Task: estimate the DFT-PBE result for NiCu5Al2 (R-3m).
Answer: density of states N(E) averaged over approximately E_F ± 0.2 eV 0.331 states/eV per atom